Formula; Theory; Mo-N distance (new bond, first product) [Å]; BO_Mayer(Mo–N) of the new bond in product 1; Mo Hirshfeld charge (first product) [e]; Interatomic distance R(H-Cl) of the newly created bond in the second product [Å]; Mayer bond order of the second product's new hydrogen–chlorine bond
gas-phase reaction Mo(NH2)2Cl2 + NH3 → Mo(NH2)3Cl + HCl; ωB97X-D3(BJ); 1.93; 1.12; 0.70; 1.28; 0.99